Computed values

Within HSE06 on r2SCAN geometries, an O atom (bonded to 2 In and 1 Ga; 3.73 Å from the defect) at interstitial H (charge -1; as a hydroxyl; nearest metals In at 2.6 Å, Ga at 2.8 Å, Ga at 2.8 Å, In at 2.9 Å and Ga at 3.0 Å) in amorphous indium gallium oxide with an atomic In:Ga ratio of 3:1 (remark: such values missed their lab check; a learned potential made the glass; it may ionize in a larger cell; metals trap two of the electrons, and in HSE06 such forms are almost never as stable as charge +1) is found to have a ¹⁷O NMR quadrupolar coupling parameter C_Q of 5.93 MHz.

Within HSE06 on r2SCAN geometries, an O atom (bonded to 3 In and 1 Zn; 2.92 Å from the defect) at an O vacancy (charge 0; the missing O was bonded to 2 In and 2 Zn; nearest metals Zn at 1.7 Å, In at 2.0 Å, Zn at 2.3 Å, In at 2.5 Å and In at 3.2 Å) in amorphous In-Ga-Zn-O (In:Ga:Zn = 3:1:2) (remark: such values missed their lab check; a learned potential made the glass; it may ionize in a larger cell) is found to have a ¹⁷O NMR quadrupolar coupling parameter C_Q of -2.26 MHz.